| Compound | Space group | Case | Functional | Result |
|---|---|---|---|---|
| Sc2AgLiSe3Te | No. 1 | - | r²SCAN | volumetric mass density 4.136 g/cc; mean nearest-neighbor separation 2.611 angstrom; a-axis lattice constant 6.112 angstrom; b lattice parameter 6.157 angstrom; lattice constant c 7.456 angstrom; average distance from the Sc site to its 4 nearest neighbors 2.624 angstrom |
| Mg2NiRh | No. 123 | - | r²SCAN | volumetric mass density 6.140 g/cc; mean nearest-neighbor separation 2.643 angstrom; a-axis lattice constant 4.273 angstrom; lattice constant c 3.113 angstrom; average distance from the Mg site to its 8 nearest neighbors 2.643 angstrom |
| Mg2Pt5Cu | I4/mmm | - | EAM (force field) | bulk elastic modulus 198 GPa |
| InO | No. 71 | - | r²SCAN | lowest zone-centre optic mode frequency (negative when imaginary) 136.4 cm^-1; lattice thermal conductivity (κ_xx + κ_yy + κ_zz)/3 at room temperature 23.77 W/(m·K); orientation-averaged phonon thermal conductivity at room temperature for isotopically pure material 23.80 W/(m·K) |
| Ga2Se2Te | No. 109 | biaxially strained by +4.5% in the (100) plane, cell otherwise fixed | MS1 | strain energy 18.83 meV per atom; average in-plane stress (tensile positive) 2.273 GPa |
| CuAgCdSnS2Te2 | C2 | - | r²SCAN | cell volume per atom 27.1 Å3/atom |
| CSi5 | No. 36 | - | GGA-PBEsol | formation energy from the elements 0.27 eV/atom |
| Gd5AsSb4 | No. 139 | - | GGA-PBEsol | magnetization M 3.49 Bohr magnetons per atom |